Simulation summary

PdGeSe4 (space group P2/m) by r²SCAN+rVV10 → Pd–Se nearest-neighbor distance 2.50 angstrom, Ge–Se nearest-neighbor distance 2.51 angstrom
tetragonal Ca₈As₅P (space group I4̄) by r²SCAN+rVV10 → Ca–P nearest-neighbor distance 2.90 angstrom, Ca–As nearest-neighbor distance 2.94 angstrom